Computed values

[LAK on r²SCAN geometries] a-InGaZnO4 (cooling rate 270 K/ps), Ga atom (neighbours O at 1.81, 1.87 and 1.88 Å; H at 1.62 Å; nearest metal Zn at 2.83 Å; 1.62 Å from the defect) at an O vacancy holding one H (charge 0; as H on metal; the missing O was bonded to 2 In and 1 Ga; nearest metals Ga at 1.7 Å, In at 2.3 Å, In at 3.3 Å, Ga at 3.5 Å and Zn at 3.7 Å) (remark: not checked against measurements; a learned potential made the glass; the isotropic part lacks core polarization; this form is never the stable one in HSE06): isotropic ⁶⁹Ga hyperfine coupling = 57.0 MHz, principal ⁶⁹Ga hyperfine value (smallest in size) = 53.7 MHz, principal ⁶⁹Ga hyperfine value (middle in size) = 54.0 MHz, principal ⁶⁹Ga hyperfine value (largest in size) = 63.2 MHz
[DFT-r2SCAN] Cu grain-boundary diffusion in the (11-21)[1-100] symmetric tilt GB of HCP Ru (remark: this method missed its lab check): activation energy including any defect formation (along [1-100]) = 3.19 eV, activation energy including any defect formation (along [11-2-6]) = 3.19 eV, activation energy in the easiest direction minus the bulk's = -1.56 eV, activation energy in the easiest direction minus the bulk's, plus the segregation energy = -2.10 eV
[G₀W₀@r²SCAN + r²SCAN+rVV10 relaxation energies] hexagonal boron nitride, Ce_B (remark: less sure for a partly filled d or f shell; the host's gap may be too narrow; a doubtful quasiparticle; not converged with the cell's size; not checked against measurements): transition level above valence band (+1/0) = 2.37 eV
[DFT-r2SCAN] oxygen interstitial defect in a-In-Ga-O, In/Ga = 2/1, site where it relaxes to a peroxide ion in the 0 charge state, with one O coordinated to In at 2.15 and 2.15 Å and the other to Ga at 1.93 Å and In at 2.30 Å (remark: a learned potential made the glass; not checked against measurements, and a related check on crystals missed; the RPA puts such levels lower in energy; one site in one model): transition level below conduction band (0/-2) = 0.38 eV
[transition-state theory on r²SCAN+rVV10] OH-terminated amorphous Ta2O5 (4.7 OH nm⁻²), reaction [C4H9S]* + MoCl5 → Cl* + [C4H9S]MoCl4 at a full inhibitor layer of butanethiol (bound by BuSH + OH* → C4H9S* + H2O; 3.1 per nm²), 1.27 nm² supercell, gas pressure 10 Pa (remark: not checked against measurements; a higher saddle may lie on the way; from a constrained structure, not a true saddle; in the adsorbed product the ligand only bridges to the surface; one patch of a glass that a learned potential made; the products lie above the transition state; the slab has a lower form; with estimated vibrations): log10 of the reverse rate constant in s⁻¹ (400 °C) = 12.4
[scalar-relativistic r²SCAN] isolated Ni⁰–Sn⁰ atom pair, lowest-lying state found, rV(r)/(Z_1Z_2) in atomic units (remark: not checked against measurements): screening function (1.3 Å apart) = 0.00243, screening function (1.4 Å apart) = 0.00161, screening function (1.5 Å apart) = 0.00103, screening function (1.6 Å apart) = 0.000598, screening function (1.8 Å apart) = 8.49e-05, screening function (2 Å apart) = -0.000156
[transition-state theory on r²SCAN+rVV10] low-cristobalite SiO2(101) carrying 4.9 single silanol (≡Si–OH) sites per nm², etch step (*O)3Si(NH2) + H2O(g) → (*O)2Si(NH2)(OH) + *OH (H2O breaking the Si-O back bond), 1.63 nm² surface cell (remark: this method missed its lab check on barriers): log10 of the rate of crossing the barrier in s⁻¹ (from the gas at 1 Torr, per free site, 25 °C) = -16.6, log10 of the rate of crossing the barrier in s⁻¹ (from the gas at 1 Torr, per free site, 250 °C) = -8.9, log10 of the rate of crossing the barrier in s⁻¹ (from the gas at 1 Torr, per free site, 600 °C) = -4.6, log10 of the rate constant of crossing the barrier in s⁻¹ (from the adsorbed state, 25 °C) = -15.1, log10 of the rate constant of crossing the barrier in s⁻¹ (from the adsorbed state, 250 °C) = -3.6, log10 of the rate constant of crossing the barrier in s⁻¹ (from the adsorbed state, 600 °C) = 2.6
[LAK on r²SCAN+rVV10 geometries] 2H-MoSe2 (P63/mmc) with Re on 3.12% of the Mo sites (5.0×10²⁰ cm⁻³), bulk layered crystal, periodic array of neutral dopants, at the undoped r2SCAN+rVV10 lattice, no spin-orbit coupling (remark: the same calculation in HSE06 missed its lab check; the mass is rough, as the band is strongly mixed; the sampled k-points may miss some valleys): optical effective mass of the electrons = 0.681 m_e, unscreened plasma energy = 1.01 eV
[r²SCAN+rVV10] clean α-Al2O3(0001) surface, reaction AlCl3(py)* + 3 H* (on O) → Al vacancy holding 3 H + AlCl3(py)(g) (py = pyridine) at a top Al atom (originally bonded to 3 O), 1.37 nm² surface cell (remark: not checked against measurements; a state may be metastable): desorption energy of the etch product = 2.40 eV
[r²SCAN + Landauer transport] S at the Σ17 (530)[001] symmetric tilt grain boundary in bcc Mo, interstitial, 1.15 solute atoms per nm² (remark: this method missed its lab check on pure metals' clean boundaries; may not be converged): specific resistance added to the clean boundary's = -0.012 fΩ m², specific resistance = 0.848 fΩ m², mean electron reflection probability = 50.4 %, Landauer conductance per area = 0.5938 ×10¹⁵ S/m²
[B2GP-PLYP-D3(BJ)//ωB97X-D3(BJ)] gas-phase dissociative electron attachment e⁻ + MeOH → CH3⁻ + OH, parent molecule: methanol (remark: not checked against measurements): thermochemical threshold energy at 0 K = 3.84 eV
[HSE06 ΔSCF on r²SCAN+rVV10 geometries] amorphous Si3N4 surface with 4.3 NH2 and 4.3 NH groups per nm², N atom (bonded to 2 C, and to Si of the surface) of intact adsorbed pyridine, coverage 0.86 × 10¹⁴ cm⁻² (remark: not checked against measurements; one small patch, and a learned potential made the glass; the surface is metastable, as it has a lower form; less sure, as electrons probably drifted into a level that the hole pulls down): core-level N 1s binding-energy shift (relative to N bonded to 2 C in gaseous pyridine) = -0.38 eV
[one-shot HSE06 on r²SCAN+rVV10 orbitals and geometries] freestanding polar orthorhombic (Pmn2_1) HfO2 (101) slab with 5 cation layers, bare slab, face polarity assigned from the unrelaxed cut, indices in the 3.4 × 5.1 × 3.8 Å basis (remark: not checked against measurements; the film left that phase as it relaxed, and what it became depends on the search): excess energy per surface area (mean of both faces, relative to the crystal) = 1.259 J/m², energy relative to the bulk monoclinic (P21/c) phase = 547.0 meV per cation
[HISS] N occupying the oxygen site in amorphous 2:1:1 In-Ga-Zn oxide, site average (remark: a learned potential made the glass; not checked against measurements, and a related check on crystals missed; a single hole may be bound too weakly): effective correlation energy U = 0.15 eV
[HSE06 ΔSCF on r²SCAN+rVV10 geometries] Si(100)-(2×1):H with H–Si–Si–H dimers, I atom (in HfI3; bonded to Hf; one of 3 alike) of the adsorbed product of the step Si-H* + HfI4 → Si-HfI3* + HI, coverage 0.85 × 10¹⁴ cm⁻² (remark: not checked against measurements; the product may have lower forms): core-level I 3d5/2 binding-energy shift (relative to I bonded to Hf in gaseous HfI4) = -1.31 eV
[rev-vdW-DF2] PF3/NiSi(111) adsorption system (Ni/Si-terminated, precovered with 13.0 Si atoms nm⁻²), surface cell area 1.54 nm² (remark: the search may have missed a lower arrangement of the layer): net Bader charge on the adsorbate = -0.29 e, work function change on adsorption = 0.29 eV, highest harmonic wavenumber of the adsorbate = 784 cm-1